According to r2SCAN+U, cesium uranium neptunium oxide (CsUNpO<sub>6</sub>) (Imma) has a heat of formation of -3.06 eV/atom.